With PBEsol ΔSCF on r²SCAN+rVV10 geometries, we obtain for a Si atom (in C3H7Cl2Si; bonded to C and 2 Cl, and to 2 O of the surface) of reacted Si(nPr)Cl3 (split into C3H7Cl2Si (on O and Zr) and Cl (on Zr)) on hydroxylated monoclinic ZrO2(-111), with 4.5 bridging OH per nm² (coverage 0.75 per nm²) (remark: its lab check passed, but had no case like this; other products may be lower) a core-level Si 2p3/2 binding energy (from the vacuum level of the adsorbate-free surface, calibrated to one measured line) of 107.09 eV.
Calculations on a surface Si atom (bonded to Si and 2 Ge, and to Si of the adsorbate; 0.1 Å below the adsorbate-free surface's top heavy atom) beside the adsorbed product of the step Si-H* + SiH2Cl2 → Si-SiH2Cl* + HCl on H-terminated Si0.5Ge0.5(100)-(2×1) (one H per dimer atom) (coverage 0.82 per nm²) with PBEsol ΔSCF on r²SCAN+rVV10 geometries (remark: its lab check passed, but had no case like this; one random arrangement of the alloy; the product may have lower forms) yield a core-level Si 2p3/2 binding energy (from the vacuum level of the adsorbate-free surface, calibrated to one measured line) of 104.11 eV and a core-level Si 2p3/2 binding-energy shift (relative to the substrate's own line) of 0.03 eV.
With PBEsol ΔSCF on r²SCAN+rVV10 geometries, we obtain for a surface Si atom (bonded to H and 2 Si, and to Si of the adsorbate; 0.1 Å above the adsorbate-free surface's top heavy atom; one of 2 alike) beside reacted SiF2 (inserted into a surface Si-Si bond) on Si(100)-(2×1) with the dangling bond of every dimer atom saturated by one H (coverage 0.85 per nm²) (remark: its lab check passed, but had no case like this; other products may be lower) a core-level Si 2p3/2 binding energy (from the vacuum level of the adsorbate-free surface, calibrated to one measured line) of 104.19 eV and a core-level Si 2p3/2 binding-energy shift (relative to the substrate's own line) of 0.20 eV.
Calculations on a surface Si atom (bonded to 2 O and C, and to O of the adsorbate; 1.8 Å below the adsorbate-free surface's top heavy atom) beside reacted hexafluoroacetylacetone (enol) (turned into C6H5F6O2 (with CH3 from the slab, on Si)) on amorphous SiO2 surface with Si-CH3 species at an areal density of 4.1 nm⁻² (coverage 0.69 per nm²) with PBEsol ΔSCF on r²SCAN+rVV10 geometries (remark: its lab check passed, but had no case like this; one small patch, and a learned potential made the glass; other products may be lower) yield a core-level Si 2p3/2 binding energy (from the vacuum level of the adsorbate-free surface, calibrated to one measured line) of 107.30 eV and a core-level Si 2p3/2 binding-energy shift (relative to the substrate's own line) of -0.54 eV.
Calculations on a surface Si atom (bonded to 4 Co and 2 Si, and to N of the adsorbate; 1.3 Å below the adsorbate-free surface's top heavy atom) beside reacted NF3 (split into N (on Co and Si) and 3 × F (on Si)) on CoSi2(111) without adsorbates, its outer trilayer consisting of one Co plane between two Si planes (coverage 0.91 per nm²) with PBEsol ΔSCF on r²SCAN+rVV10 geometries (remark: its lab check passed, but had no case like this; other products may be lower) yield a core-level Si 2p3/2 binding energy (from the Fermi level, calibrated to one measured line) of 100.02 eV and a core-level Si 2p3/2 binding-energy shift (relative to the substrate's own line) of 0.45 eV.
Calculations on a surface Si atom (bonded to 4 Ni and Si, and to Cl and Hf of the adsorbate; 0.1 Å below the adsorbate-free surface's top heavy atom) beside intact adsorbed HfCl4 on bare, unpassivated NiSi(010) (space group No. 62, Pnma setting, b shortest) (coverage 0.89 per nm²) with PBEsol ΔSCF on r²SCAN+rVV10 geometries (remark: its lab check passed, but had no case like this; the thin slab distorts; the surface is metastable, as it has a lower form) yield a core-level Si 2p3/2 binding energy (from the Fermi level, calibrated to one measured line) of 100.37 eV and a core-level Si 2p3/2 binding-energy shift (relative to the substrate's own line) of 0.60 eV.
Calculations on a Si atom (in C6H14NSi; bonded to N, and to O and 2 Ru of the surface) of reacted SiH3(NiPr2) (split into C6H14NSi (on O and Ru) and 3 × H (on Ru)) on Ru(0001), with a quarter layer of O in hcp hollows (2×2) (coverage 0.99 per nm²) with PBEsol ΔSCF on r²SCAN+rVV10 geometries (remark: its lab check passed, but had no case like this; other products may be lower) yield a core-level Si 2p3/2 binding energy (from the Fermi level, calibrated to one measured line) of 100.02 eV.
Calculations on a surface Si atom (bonded to 3 N, and to N of the adsorbate; 0.3 Å below the adsorbate-free surface's top heavy atom) beside intact adsorbed NH3 on bare β-Si3N4(0001) (coverage 0.67 per nm²) with PBEsol ΔSCF on r²SCAN+rVV10 geometries (remark: its lab check passed, but had no case like this; the surface is metastable, as it has a lower form) yield a core-level Si 2p3/2 binding energy (from the vacuum level of the adsorbate-free surface, calibrated to one measured line) of 106.86 eV and a core-level Si 2p3/2 binding-energy shift (relative to the substrate's own line) of 0.13 eV.